Calculated properties

Fe2Pt [I41/amd], (001) surface by r2SCAN meta-GGA => E_surf 2.03 J m-2